Calculated properties

monoclinic Nb₂PdS₂Se₄ (C2/m), neutral Va_Se (next to 2 Nb and 1 Pd), 27-atom cell by r2SCAN+rVV10 => density of states N(E) averaged over approximately EF ± 0.4 eV 0.330 states/eV per atom
trigonal tantalum tungsten aluminum carbide (Ta₅WAl₂C₄) (P3̄m1), neutral Ta_Al, 48-atom cell by r²SCAN => density of states N(E) averaged over approximately EF ± 0.4 eV 0.299 states/eV per atom
rhombohedral hafnium gallium nitride (Hf₂GaN) (R3̄m), Zr_Hf, 1 in 14 by HSE06 => density of states N(E) averaged over approximately EF ± 0.4 eV 0.286 states/eV per atom
trigonal C₆Si₄TaTi (P3m1), neutral Va_C (site 4 of 6), 48-atom cell by HSE06 => density of states N(E) averaged over approximately EF ± 0.4 eV 0.169 states/eV per atom
Mg3Cu2Zn2P4 (P-3m1), Au substituting for Zn, 1 in 8 by r²SCAN => density of states N(E) averaged over approximately EF ± 0.4 eV 0.081 states/eV per atom
orthorhombic vanadium molybdenum niobium oxide (VMo₂NbO₈) (Cmmm) by PBEsol (remark: not the ground state) => density of states N(E) averaged over approximately EF ± 0.4 eV 0.422 states/eV per atom, spin polarisation in the vicinity of the Fermi level 3.99 %, largest on-site spin moment 0.804 Bohr magnetons
hexagonal zirconium lead antimonide (Zr₅Pb₃Sb) (P6₃/mcm), neutral Pb_Zr (8-fold site), 36-atom cell by rev-vdW-DF2 => density of states N(E) averaged over approximately EF ± 0.4 eV 0.589 states/eV per atom
orthorhombic hafnium titanium zinc nitride (HfTi₇Zn₄N₄) (Aem2), far pair by optB86b-vdW => density of states N(E) averaged over approximately EF ± 0.4 eV 0.543 states/eV per atom